{"formula": "Li₂YScTe₄", "sg": "Imma, no. 74", "xc": "WC", "remark": "doubtful: it includes the strain energy of another functional's geometry", "energy relative to the ordered P2/m structure [meV per atom]": -0.330}
{"formula": "HfZrB", "sg": "C2/m, no. 12", "xc": "PET-OMAD-S (machine-learned potential)", "energy relative to the ordered P2/m structure [meV per atom]": 2.912}